ruthenium self-diffusion along the symmetric [1-100] tilt grain boundary on the (11-22) plane in hcp Ru; r2SCAN (remark: this method missed its lab check); Ru vacancy migration energy along [1-100]: 1.83 eV; Ru vacancy migration energy along [11-2-3]: 1.08 eV; ruthenium self-interstitial migration barrier, [1-100] direction: 1.88 eV; ruthenium self-interstitial migration barrier, [11-2-3] direction: 0.36 eV